Crystal, Symmetry, Theory, Mean plasma frequency within the layers [eV]
LuY3C4Cl4, "Cm, monoclinic", r2SCAN+rVV10, 4.87